Task: estimate the rVV10 result for Ti3S5Te (P31m).
Answer: elastic constant C33 37.74 GPa, elastic constant C44 10.56 GPa and Poisson's ratio from the Hill-averaged bulk and shear moduli 0.236

Task: estimate the SOGGA result for TiNi2Al (Fm-3m, cubic).
Answer: frequency of the lowest Γ-point optical mode (negative values denote imaginary frequencies) 124.1 1/cm

Q: What does DD-r²SCANH give for In2O3 (R-3) (+2.25% shear strain between [11-20] and [1-100])?
A: The calculated E_g (direct) is 3.692 eV.
In the lab, unstrained In2O3 (Ia-3) shows a band gap of 2.61 eV.

Task: estimate the r2SCAN result for Hf2SbAsBi2 (P4mm, tetragonal).
Answer: maximum zone-centre phonon frequency ω_max of the modelled cell 175.8 1/cm and E_mix (ref. HfAsBi and HfSbBi, both P4/nmm) 34.13 meV/atom